{"compound": "TaNb9", "space_group": "P4/mmm", "system": "under biaxial strain of +1% in the (001) plane", "method": "LAK", "remark": "doubtful: the k-mesh, or the interpolation on it, may be too coarse", "density of states N(E) averaged over approximately EF ± 0.2 eV [states/eV per atom]": 1.482}
{"compound": "K4ThSe4", "space_group": "C2/m", "method": "PBEsol", "me* [m₀]": 0.44}
{"compound": "OsReO6", "system": "two-dimensional crystal, strained +1.6% along both in-plane axes", "method": "r2SCAN", "remark": "doubtful", "electron work function [eV]": 6.1}
{"compound": "Ir2PtAl3", "space_group": "P4/mmm", "method": "PBEsol", "ΔEf [eV per atom]": -0.9}
{"compound": "Cd4SnO5", "space_group": "I4", "method": "SOGGA", "ΔEf [eV per atom]": -1.0}
{"compound": "Ca3PdGa3Sn2", "space_group": "P-62m", "method": "r2SCAN", "ΔEf [eV per atom]": -0.6}
{"compound": "Pd2Co3Ni2", "space_group": "R3m", "system": "-2% biaxial strain in the (11-20) plane", "method": "MACE-MPA-0 (machine-learned potential)", "strain energy per atom [meV atom⁻¹]": 11.42, "mean in-plane stress (negative in compression) [GPa]": -7.490}
{"compound": "C8H20Cl4Se2Sn", "space_group": "P21/c", "system": "under an applied pressure of 0.5 GPa", "method": "SG4", "orientationally averaged effective hole mass (harmonic average) [m₀]": 2.820}